DFT results

- SnZrSe4 in P2/m, no. 10, tellurium-for-selenium substitution (next to 2 Sn and 1 Zr), on 1 of 16 sublattice sites: PBE+D3(BJ) lattice constant a 5.994 Å, lattice constant b 3.788 Å, lattice constant c 6.768 Å, mean distance from the doped site to its 3 nearest neighbours 2.916 Å, change in volume per atom 1.732 %
- ZnGeCl6, neutral Zn vacancy in a sheet, 32-atom cell: DFT (PBE) ionization potential 7.69 eV
- W2Se3Te in Pmc21, sheet, 1 layer: DFT (r2SCAN) (remark: doubtful) ionization potential 5.35 eV
- Ca2PI in R-3m, (11-20) surface, 8.6 Å film: DFT (PBE) surface energy 0.67 J/m²
- ordered Mg0.5Cd0.5Te(11-20) surface in P3m1, no. 156, film thickness 9.2 Å: PBE+D4 calculated band gap 2.13 eV
- SnGe2SeTe2 in P3m1, no. 156, chlorine-for-tellurium substitution (3-fold site), on 1 of 8 sublattice sites: DFT (PBE) calculated widest gap near the Fermi level 0.215 eV, calculated gap between filled and empty levels 0.000 eV
- ordered W0.25Mo0.75S2 in P-6m2, no. 187, bismuth-for-sulfur substitution (site 1 of 4), on 1 of 24 sublattice sites: DFT (PBE) (remark: doubtful) net spin moment of the cell 0.495 μB, largest spin moment on one atom 0.091 μB
- Cr2Nb2CN(010) surface in P21/m, no. 11, film thickness 7.6 Å: DFT (r2SCAN) (remark: doubtful) net magnetic moment 0.27 μB per atom
- ilmenite-type LiAsO3(11-20) surface, film thickness 7.2 Å: DFT (LDA) ionization potential 7.87 eV
- rosiaite (PbSb2O6), (11-20) facet, film thickness 5.4 Å: WC (remark: doubtful: it includes the strain energy of another functional's geometry) surface energy 0.98 J/m²
- ordered Sn0.5Si0.5O2 in P21, no. 4: WC calculated band gap 2.45 eV
- AlLiO2 in P41212, no. 92, neutral aluminum vacancy, supercell size: 32 atoms: HSE03 calculated widest gap near the Fermi level 3.972 eV, calculated gap between filled and empty levels 0.977 eV, net spin moment of the cell 3 μB, largest spin moment on one atom 0.585 μB
- VSn2PtS8 in P2, sheet, 2 layers: PBE+D3(BJ) (remark: doubtful: the cells may differ in a second way, such as a distortion that only some of them made, so their differences needn't come from the stated change) density of states within about 0.2 eV of the Fermi level 0.203 states/eV per atom
- AlGa2P2Sb in P3m1, no. 156, tin-for-phosphorus substitution (next to 1 Al and 3 Ga), on 1 of 8 sublattice sites: DFT (r2SCAN) calculated widest gap near the Fermi level 0.306 eV, calculated gap between filled and empty levels 0.000 eV
- Ba2SnO4 in Pbam, Ga substituting for Sn, 1 in 4: DFT (r2SCAN) lattice constant a 6.520 Å, lattice constant b 10.09 Å, lattice constant c 3.827 Å, mean distance from the doped site to its 6 nearest neighbours 2.344 Å, change in volume per atom 6.513 %
- GeBiTe2 in P2/m: PET-MAD-S 1.6 (machine-learned potential) volume 30.7 Å³ per atom
- AlFeCo2 in P4/mmm, no. 123, germanium-for-aluminum substitution, x_Ge = 25%: SCAN density of states within about 0.4 eV of the Fermi level 0.266 states/eV per atom, spin polarisation near the Fermi level 27.01 %, net spin moment of the cell 21.6 μB, largest spin moment on one atom 3.018 μB
- TiHf2CN2 in I4mm, no. 107, tin-for-titanium substitution, on 1 of 5 sublattice sites: DFT (PBE) density of states within about 0.4 eV of the Fermi level 0.285 states/eV per atom
- NbC(0001) surface in P63/mmc, no. 194, film thickness 6.7 Å: RPBE surface energy 1.46 J/m² [expt.: NbC (Fm-3m): mean surface energy 2.35 J/m²]
- GaAl2P2As in P3m1, Pb substituting for Al (next to 3 As and 1 P), 1 in 8: DFT (PBE) (remark: doubtful: it includes the strain energy of another functional's geometry) substitution energy 2.43 eV
- SnHf2O6, two-dimensional crystal: HSE06@PBE electron affinity 4.07 eV
- Pd: DFT (r2SCAN) density of states within about 0.2 eV of the Fermi level 1.996 states/eV per atom, mean Fermi velocity 3.026 10⁵ m/s
- Cs2PbSnBr3Cl3 in Cmmm: DFT (LDA) (remark: doubtful: it includes the strain energy of another functional's geometry) energy of mixing from Cs2PbSnBr6 and Cs2PbSnCl6 in the P4/mmm structure 2.323 meV/atom
- β-Si3N4(0001) surface, film thickness 7.3 Å: DFT (LDA) electron affinity 4.36 eV [expt.: Si3N4 (amorphous): electron affinity 2.1 eV]
- TaHfTe4 in P2/m, no. 10, two-dimensional crystal, 3L: optB88-vdW density of states within about 0.2 eV of the Fermi level 0.527 states/eV per atom
- γ-InSe in R3m, sheet, 3 layers: PET-OMAD-S+D3(BJ) (machine-learned potential) cleavage energy 0.51 J/m²
- Al4GaInN6 in P3m1, no. 156, neutral nitrogen vacancy (site 6 of 6), supercell size: 36 atoms: DFT (PBE) (remark: doubtful) net spin moment of the cell 0.124 μB, largest spin moment on one atom 0.008 μB
- GaAl3In2N6 in P1, no. 1: SevenNet-0 (machine-learned potential) shear modulus (Hill average) 86.78 GPa, Young's modulus (Hill average) 222.8 GPa, highest zone-centre vibration of the computed cell 673.8 cm⁻¹, energy of mixing from InAl2N3 and InGa2N3 in the Cmc21 structure -2.612 meV/atom, Poisson's ratio (Hill average) 0.283, Vickers hardness (empirical estimate) 13.10 GPa
- SiGe in Imm2, neutral Si-on-Ge antisite (site 5 of 5), 30-atom cell, Si-rich: r²SCAN+rVV10 (remark: doubtful: it includes the strain energy of another functional's geometry) formation energy 0.05 eV
- ordered TiSi0.5Ge0.5(110) surface in P2/m, no. 10, film thickness 6.8 Å: DFT (PBE) density of states within about 0.2 eV of the Fermi level 0.805 states/eV per atom
- SnAl4GeSi2O14 in Cm, no. 8: PBE+D3(BJ) (remark: doubtful: it includes the strain energy of another functional's geometry) energy of mixing from Al2GeSiO7 and Al2SnSiO7 in the Cm structure 8.028 meV/atom
- NbTaTiC3 in P3m1, no. 156: DFT (PBE) density of states within about 0.4 eV of the Fermi level 0.313 states/eV per atom